Computed values

Task: estimate the optB88-vdW result for ZrS₂ (space group P3̄m1, no. 164) (1T, (0001)[1̄100] shear, other stresses relaxed) (remark: the same calculation in r2SCAN+rVV10 missed its lab check; the indices depend on the axes' setting, which may be turned 180° about c from the usual one).
Answer: ideal shear strength (first maximum of the true stress) 0.85 GPa

Task: estimate the GGA-PBEsol result for Pt (space group Fm3̄m, no. 225) (sheared along [11̄0] on (110), cell otherwise free to relax) (remark: the same calculation in r2SCAN missed its lab check; sensitive to the electronic smearing; in r2SCAN an instability sets in before the peak).
Answer: ideal shear strength (first maximum of the true stress) 4.80 GPa

Task: estimate the r²SCAN result for Ti2AlN (space group P63/mmc) (MAX-phase structure, in shear on (10-10) along [-12-10], other stresses relaxed) (remark: this method missed its lab check).
Answer: ideal shear strength (first maximum of the true stress) 22.2 GPa and τ_ideal/G 0.168

Task: estimate the GGA-PBEsol result for BP (space group F4̄3m, no. 216) (sheared along [11̄0] on (111), cell otherwise free to relax) (remark: the same calculation in r2SCAN missed its lab check).
Answer: ideal shear strength (first maximum of the true stress) 26.8 GPa

Task: estimate the RPBE result for an ordered alloy with tin at a site fraction x = 1/8 on the germanium sublattice of Ge (space group Fd3̄m, no. 227) (Ge₇Sn (P4̄3m), uncharged cell, pure shear stress on (111) along [112̄], other stresses zero) (remark: not checked against measurements; earlier instabilities weren't tested).
Answer: ideal shear strength (first maximum of the true stress) 4.16 GPa, γ_eng at τ_peak 24.5 % and relative change in ideal shear strength τ_max vs. the pure host -15.6 %

Q: What does GGA-PBEsol give for TaAl3 (space group I4/mmm) (D022 structure, under a constant hydrostatic pressure of 4 GPa, in shear on (001) along [010], other stresses relaxed, stress and strain counted from the hydrostatic state) (remark: not checked against measurements; in r2SCAN an instability sets in before the peak)?
A: The ideal shear strength (first maximum of the true stress) is 19.8 GPa and the γ_eng at τ_peak is 28 %.

Q: What does GGA-PBEsol give for SiC (space group P6₃mc, no. 186) (hexagonal wurtzite, shear plane (0001), shear direction [11̄00], cell otherwise free to deform) (remark: the same calculation in r2SCAN missed its lab check)?
A: The ideal shear strength (first maximum of the true stress) is 31.8 GPa.

Task: estimate the r²SCAN result for Au (space group Fm3̄m, no. 225) (sheared along [11̄0] on (111), cell otherwise free to relax) (remark: this method missed its lab check; so low a stress is rough, and there may be a later peak).
Answer: ideal shear strength (first maximum of the true stress) 0.64 GPa and τ_ideal/G 0.052

Task: estimate the RPBE result for GaSb (space group F4̄3m, no. 216) (sheared along [11̄0] on (110), cell otherwise free to relax) (remark: the same calculation in r2SCAN missed its lab check).
Answer: ideal shear strength (first maximum of the true stress) 3.79 GPa

Q: What does r²SCAN give for PtSi (space group Pnma, no. 62) (MnP structure with b < a < c, sheared on the (010) plane in the [100] direction, remaining stresses relaxed to zero) (remark: this method missed its lab check; in r2SCAN the structure is unstable, or nearly so, even before it's strained; another distortion may set in much earlier; the structure may change to another form before the highest stress; earlier instabilities weren't tested; the crystal gives way abruptly)?
A: The ideal shear strength (first maximum of the true stress) is 7.83 GPa.